r2SCAN+rVV10 run on AgSb2Se3Cl (space group C2/m) finished: mean atomic volume = 26.1 Å3/atom
Boltzmann equation in PET-MAD, on a structure that the potential relaxed and DFT didn't, with Na's mass set to 39.1 run on rhombohedral NaYO2 (space group R-3m), temperature: 300, mass of: Na, mass: 39.1 finished: relative coherence contribution to the lattice thermal conductivity at 300 K (BTE, machine-learned potential, mass of one element modified) = 3 %, 4ph share of the total scattering rate of heat-carrying phonons at 300 K (phonon BTE with an ML potential, mass substitution on one element) = 19 %, mean free path above which phonons carry half of the heat at 300 K (Boltzmann transport equation, machine-learned potential, altered mass for one element) = 8.8 nm
r2SCAN run on monoclinic LuBeF5 (space group C2/c) finished: electronic contribution to the dielectric constant = 1.95, min ω_opt(Γ) = 52 cm⁻¹, maximum phonon frequency ω_max at Γ (with NAC) = 938 cm⁻¹
HSE06 with spin-orbit coupling run on rhombohedral ordered In0.5Al0.5As (space group R3m) finished: HSE06 spin splitting at the conduction band minimum = 0.000 meV, HSE06 band gap including spin-orbit coupling = 1.14 eV, VBM spin splitting (HSE06) = 0.000 meV, HSE06 valence-band split-off energy = 0.363 eV, CBM Rashba splitting coefficient calculated with HSE06 = 0.02 eV Å, Rashba parameter at the valence band maximum (HSE06) = 0.01 eV Å
r2SCAN run on triclinic Ca5Mg2F12 (space group P-1) finished: ΔEf = -3.83 eV atom⁻¹
strained cells' stresses (r2SCAN) run on Th3Sb4 (space group I-43d), temperature: 600, bands: hse06, carriers: electrons, doping: 19 finished: longitudinal elastic constant supplied to AMSET = 141 GPa
r2SCAN+rVV10 run on Nb2PN (space group P-6m2) finished: net magnetization = 0.00 μB/atom
r2SCAN run on monoclinic BaSrNCl (space group P2_1/m) finished: electronic contribution to the dielectric constant = 4.58
r2SCAN run on tetragonal TlCuMnS2 (space group I-4m2) finished: ΔEf = -0.68 eV atom⁻¹
r2SCAN, from the optical spectrum run on Ti3O4 (space group I4/mmm), wavelength: 633, thickness: 10 finished: intraband plasma energy ħω_p = 5.98 eV
r2SCAN run on monoclinic LiBi2O5 (space group C2/c) finished: optical transmission window width above the lowest-energy plasmon = 1.00 eV, width of the spectral range with hyperbolic behavior = 0.00 eV, CIELAB chroma = 12, color coordinate L* = 41, CIE a* = -3, CIELAB yellow-blue coordinate b* = -11
r2SCAN run on monoclinic Sc4O4(OH)3F (space group Pm) finished: computed minimum direct energy gap = 5.17 eV